Simulation summary

We ran LDA on tetragonal CHN (at 2 GPa) and found that its calculated direct band gap is 5.512 eV.
When hexagonal La2RbCsO4 (P-6m2) (-2% uniaxial strain along [1-100]) is calculated with HSE06, the average lateral strain is 0.543 %.
We ran r2SCAN+rVV10+SOC on thortveitite-type Lu2Si2O7 (+3.38% shear strain between [001] and [010]) and found that its CBM effective mass is 0.48 m₀.
We ran HISS+SOC on tetragonal PdPt5Ta4 (P4/mmm) (+4.5% uniaxial strain along [100]) and found that its calculated bandgap energy is 0.0 eV.